Sr17Ca12 in I-43m by r2SCAN meta-GGA -> net spin moment 0.02 μB per atom
monoclinic Rb3La2CeO6 (rubidium lanthanum cerium oxide) in C2/m, no. 12 by r²SCAN+U -> net spin moment 0.08 μB per atom